Computed values

| Formula | Symmetry | Theory | Remark | Result |
|---|---|---|---|---|
| GeMgNi | Pnma | DFT-r2SCAN | not checked against measurements | PDOS_Ge-p(E_F)/ΣPDOS(E_F) 39 % |
| GaLi2Pd | F-43m | DFT-r2SCAN | not checked against measurements | Li s contribution to the projected density of states at the Fermi level 6 %; PDOS_Li-p(E_F)/ΣPDOS(E_F) 4 %; Pd s contribution to the projected density of states at the Fermi level 4 %; PDOS_Pd-p(E_F)/ΣPDOS(E_F) 3 %; PDOS_Pd-d(E_F)/ΣPDOS(E_F) 21 %; Ga s contribution to the projected density of states at the Fermi level 4 % |
| Li2RhGa | F-43m | DFT-r2SCAN | not checked against measurements | Li s contribution to the projected density of states at the Fermi level 6 %; PDOS_Li-p(E_F)/ΣPDOS(E_F) 3 %; Rh s contribution to the projected density of states at the Fermi level 7 %; PDOS_Rh-p(E_F)/ΣPDOS(E_F) 2 %; PDOS_Rh-d(E_F)/ΣPDOS(E_F) 38 %; Ga s contribution to the projected density of states at the Fermi level 4 % |
| tetragonal WSi2 | I4/mmm | DFT-r2SCAN | not checked against measurements | PDOS_W-p(E_F)/ΣPDOS(E_F) 1 %; PDOS_W-d(E_F)/ΣPDOS(E_F) 66 %; Si s contribution to the projected density of states at the Fermi level 1 %; PDOS_Si-p(E_F)/ΣPDOS(E_F) 31 %; PDOS_Si-d(E_F)/ΣPDOS(E_F) 2 % |